Simulation summary

crystal; space group; case; method; result; expt.
F6 In1 Sb1 V1; P3; spins up-up-down; MS1; calculated band gap 1.15 eV; -
Fe1 Mg1 Sc2; P4/mmm; -; PBEsol+DMFT; "maximum long-time d-shell magnetic moment in the paramagnetic phase 0.203 μ_B; largest instantaneous d-shell magnetic moment 1.660 μ_B; quasiparticle mass renormalisation 1.156"; -
Co3 Fe2 Ni3; Pm; -; SevenNet-l3i5 (machine-learned potential); heat of formation -0.01 eV per atom; -
La1 Mn2 N1 Si1; Cmcm; +0.75% uniaxial strain along [100]; PBEsol; atomic volume 14.4 Å^3/atom; -
K1 Lu1 S2; R-3m; -; r2SCAN+SOC; directional harmonic mean hole mass ⟨1/m_h*⟩⁻¹ 0.542 m₀; -
HgCl2; Pnma; +4.5% biaxial strain in the (100) plane, other dimensions held; GW (G0W0 from PBE); calculated lowest direct bandgap 5.467 eV; unstrained HgCl2 (Pnma): band gap 4.4 eV
C2 Sc1; C2/c; -; rMS-RPBEl; DOS within ~0.2 eV of E_F 0.252 states/eV per atom; -
ordered In0.25Al0.75Te; P63mc; -; MACE-MPA-0+D3(BJ) (machine-learned potential); "elastic modulus C44 9.01 GPa; Poisson's ratio (Hill) 0.270"; -
Ba1 O3 P1; Fm-3m; -; v2-sregTM; m_e* 0.33 m₀; -
cubic ScPb2TaO6; -; at 6 GPa; r2SCAN; atomic volume 13.1 Å^3/atom; -
K2 P2 Rb2 Zn1; R-3m; -; LDA; atomic volume 33.2 Å^3/atom; -
WC-type RuB; -; +0.8% uniaxial strain along [11-20]; r2SCAN; atomic volume 10.1 Å^3/atom; -